We ran PBEsol+DMFT on zeta phase FeZn13 (-1.2% biaxial strain in the (001) plane) and found that its long-time d-shell moment in the paramagnet (maximum over sites) is 0.305 μ_B, its largest instantaneous d-shell magnetic moment is 1.634 μ_B and its ratio of the quasiparticle effective mass to the band mass is 1.221. We ran PET-OMAD-S (machine-learned potential) on ZrAl2N in Cmmm and found that its enthalpy of formation is -0.7 eV/atom.